Calculated properties

hcp columbium [#194] | LDA | DOS within ~0.2 eV of E$_{F}$ 1.305 states/eV per atom | mean Fermi velocity ⟨v$_{F}$⟩ 5.218 10⁵ m/s
TlUF6 [R-3] | HSEsol | calculated band gap 4.17 eV
AgAsF4 [P4/mmm] | LDA | V/N 12.4 Å3/atom
B$_{3}$Al$_{4}$As$_{6}$Bi [#44] | PBEsol | formation enthalpy 0.04 eV per atom
1T-palladium diselenide | r2SCAN (remark: doubtful: it includes the strain energy of another functional's geometry) | formation enthalpy -0.30 eV per atom
intermetallic Rh$_{4}$CuAl$_{3}$ [#166], ε = +1% along [1$\bar{1}$00], all other strain components zero | PBEsol | DOS within ~0.2 eV of E$_{F}$ 0.372 states/eV per atom | E$_{strained}$ − E$_{unstrained}$ 1.385 meV per atom | uniaxial stress (tension positive) 3.505 GPa
intermetallic TaCo [#129] | r2SCAN+rVV10 | DOS within ~0.2 eV of E$_{F}$ 0.744 states/eV per atom | mean Fermi velocity ⟨v$_{F}$⟩ 3.202 10⁵ m/s | near-E$_{F}$ spin polarization -37.58 % | largest atomic spin magnetic moment 1.528 μ_B
magnesium nickel gallium oxide MgNiGaO$_{4}$ [#74] | PBEsol+DMFT | largest persistent d-electron local moment in the paramagnet 0.952 μ_B | largest instantaneous d-shell moment m$_{inst}$ 1.365 μ_B | ratio of the quasiparticle effective mass to the band mass 3.959
thiourea (CH4N2S) [Pnma], at 2 GPa | r2SCAN+D3(BJ) | effective mass of electrons 1.32 m_0
Ga2B2P3Sb [R3m] | v2-sregTM (remark: doubtful) | effective mass of electrons 0.23 m_0
Mg2ZrSnN4 [P2/m] | r2SCAN | effective mass of electrons 0.47 m_0
TiWS$_{3}$Se [#156] | rVV10 (remark: without LO-TO splitting) | highest Γ-point phonon frequency 389 1/cm
francium potassium silver antimonide FrK$_{2}$Ag$_{3}$Sb$_{2}$ [#166] | PBEsol | V/N 31.8 Å3/atom
Ba$_{4}$O$_{2}$TeSe [#38], constrained to the Sr$_{4}$O$_{2}$TeSe lattice | HSE06 | energy at which optical absorption first reaches 10 per micrometre 3.915 eV | R(589 nm) 16.24 % | optical constant n at 589 nm 2.350 | Im(ñ) at 589 nm 0.000 | optical constant n at 193 nm 2.202 | Im(ñ) at 193 nm 1.312
C$_{2}$H$_{6}$N$_{10}$S$_{2}$ [#2], at 4.5 GPa | HSE06+D3(BJ) (remark: doubtful: the cell isn't fully relaxed) | V/N 9.1 Å3/atom
As$_{2}$SO$_{2}$ [#1], P1 chemical order, 44% hetero-pairs | HSE06+D3 | V/N 20.8 Å3/atom